PBE+D3(BJ) predicts that a freestanding sheet of germanium(IV) selenide (two layers, parallel, Se over Se) has a lattice parameter a of 3.578 Å, a nearest-neighbor distance averaged over all atoms of 2.566 Å, a thickness between the outermost atoms of 9.723 Å and an interlayer separation d (center to center) of 6.679 Å. HSE06 predicts that a freestanding sheet of ordered In0.5Ga0.5Se has a calculated lowest direct band-gap energy E_dir of 2.522 eV. r2SCAN predicts that Pb2HfTiN4 (space group Cm) (1 + 1 superlattice) has a mean atomic volume of 16.9 Å³ per atom. HSE03 predicts that a freestanding sheet of GeSSe (two layers, turned 180°, Se over S) (remark: doubtful: the step to a band edge, which was taken from another method's bands, may not hold here) has a calculated lowest direct band-gap energy E_dir of 0.924 eV. SevenNet-0 (machine-learned potential) predicts that trigonal CrMoN2 (space group P3m1, no. 156) (2 + 2 superlattice) has a shear modulus (VRH average) of 65.75 GPa, a Young's modulus (Voigt–Reuss–Hill average) of 184.2 GPa and a maximum phonon frequency at Γ (simulation cell) of 632.6 cm-1. PBE predicts that a freestanding sheet of tantalum(IV) selenide (two layers, turned 180°, Se over Se) has a vacuum work function of 5.41 eV. r2SCAN gives orthorhombic LiLaCdSbAs (space group Pmmm, no. 47) (2 + 2 superlattice) a mean atomic volume of 24.1 Å³ per atom. PBEsol+D3(BJ) gives a sheet of SnSb2Se2Te2 (remark: doubtful) an EA of 3.84 eV.